Simulation summary

## amorphous InGaZnO4, O atom (bonded to 1 In, 2 Ga and 1 Zn at 1.86 to 2.29 Å), no defects, quench #5
HSE06 on r2SCAN geometries results
remark: such values missed their lab check; a learned potential made the glass
¹⁷O quadrupole coupling constant (C_Q): -3.39 MHz